Calculated properties

Q: What does r²SCAN+U+rVV10 give for Ag3MnBr2Cl6 (P-1)?
A: The number of 4d electrons per silver atom in filled states is 9.7, the Ag 4d-band center vs. EF (occupied states) is -3.10 eV, the number of 3d electrons per manganese atom in filled states is 5.1, the Mn 3d-band center vs. EF (occupied states) is -4.31 eV, the number of 4p electrons per bromine atom in filled states is 5.4 and the Br 4p-band center vs. EF (occupied states) is -2.30 eV.

Q: What does DD-RSH-CAM give for a Ti-on-Tm antisite defect (TiTm) in pyrochlore thulium dititanate (remark: 4f levels left out)?
A: The (+/0) CTL below the CBM is 1.65 eV.

Q: What does r²SCAN + SOC give for trigonal BiMn2O6 (P-31m, trigonal)?
A: The magnetocrystalline anisotropy coefficient is -0.21 MJ/m³ and the MCA energy is -0.066 meV per magnetic atom.

Task: estimate the DFT-r2SCAN result for TbBi2O4Br (P4/mmm).
Answer: hole effective mass including the polaron correction 1.9 m₀

Q: What does DFT-r2SCAN give for melt-quenched amorphous 57.5Bi2O3-19.5Ta2O5-23WO3 (mol%) (remark: a learned potential made the glass)?
A: The ε(0) is 28.854.

Q: What does DFT-r2SCAN give for a neutral In vacancy in chalcopyrite InGaP2 (I-42d) (In-rich) (remark: ends as P on In's site beside a vacancy of P)?
A: The change in total magnetic moment is 1 μ_B.

Task: estimate the r²SCAN+rVV10 result for the 189Os Mössbauer resonance in monoclinic C7H5ClO2Os (P21/c, monoclinic).
Answer: eQV_zz(Os) 17.37 mm/s, EFG Vzz (Os) 24.4 ×10²¹ V/m² and electric field gradient asymmetry η at the osmium nucleus 0.94

Task: estimate the DFT-r2SCAN result for cubic In24Sn5 (I-43m, cubic).
Answer: energy above the convex hull 65 meV atom⁻¹

Task: estimate the DFT-r2SCAN result for tetragonal Ba2AuZn4Ge3 (P-4m2, tetragonal).
Answer: EFG Vzz (Au) 28.1 ×10²¹ V/m² and electric field gradient asymmetry η at the gold nucleus 0.00

Q: What does DFT-r2SCAN give for monoclinic Ni3Au2Zn4 (C2/m, monoclinic)?
A: The EFG Vzz (Au) is 12.7 ×10²¹ V/m², the electric field gradient asymmetry η at the gold nucleus is 0.42, the Au quadrupolar coupling constant CQ (absolute value) is 168 MHz and the highest pure quadrupole resonance frequency of gold is 86.3 MHz.

Task: estimate the r²SCAN+rVV10 with HSE06 band edges result for the PbI2/PtO2 vdW heterojunction.
Answer: band offset CBM(PbI2) − CBM(PtO2) 0.366 eV

Task: estimate the DFT-r2SCAN result for monoclinic CuAuSe4 (P21/m, monoclinic).
Answer: EFG Vzz (Au) 23.1 ×10²¹ V/m² and electric field gradient asymmetry η at the gold nucleus 0.12